First-principles data

Formula; Case; Theory; θ_N-Sn-N [°]
gaseous SnCl2(NH2)2⁺; doublet, cation of: diamidodichlorotin; ωB97X-D3(BJ); 99
gaseous SnCl2(NMe2)2⁺; doublet, cation of: dichlorobis(dimethylamido)tin; ωB97X-D3(BJ); 104